Calculations on an F atom (bonded to Hf; one of 3 alike) of intact adsorbed HfF4 on amorphous Al₂O₃ surface at a coverage of 7.2 OH per nm² (surface coverage 0.90 nm⁻²) with HSE06 ΔSCF on r2SCAN+rVV10 geometries (remark: not checked against measurements; one small patch, and a learned potential made the glass; the surface is metastable, as it has a lower form; a bond of the surface opens) yield a ΔBE(F 1s) vs. F bonded to Hf in HfF₄(g) of -3.48 eV. With HSE06 ΔSCF on r2SCAN+rVV10 geometries, we obtain for an F atom (in CHF2; bonded to C; one of 2 alike) of reacted CF2 (turned into CHF2 (with H from the slab, on C)) on a-SiO₂ (4.1 Si-CH₃/nm²) (surface coverage 0.69 nm⁻²) (remark: not checked against measurements; one small patch, and a learned potential made the glass; other products may be lower) a ΔBE(F 1s) vs. F bonded to C in CF₂(g) of -3.59 eV.